[r²SCAN] EuGaAl₃ (I4mm): Drude plasma frequency = 3.63 eV, square root of the mean-square Fermi velocity = 5.79 ×10⁵ m/s, ρ0λ product = 23.5 ×10⁻¹⁶ Ω m², smallest principal plasma frequency = 2.83 eV, maximum Drude plasma frequency = 3.97 eV, resistivity–mean free path product along the best axis = 20.8 ×10⁻¹⁶ Ω m²
[r²SCAN] Sc₂Se₂S (Immm): mh* along a = 0.19 m_e, hole effective mass along [010] = 0.56 m_e, hole effective mass along the c axis = 0.87 m_e